Calculated properties

| formula | space group | method | remark | lowest q = 0 optical phonon frequency ν_opt (minus sign if imaginary) [1/cm] |
|---|---|---|---|---|
| Hg3ZnTe4 | Amm2 | DFT-LDA | - | 16.33 |
| triclinic BiSb₃P₄Te₄ | P1, No. 1 | vdW-DF2 | doubtful: it relaxed to a cell whose proportions differ from the given one's by over 8% | 22.79 |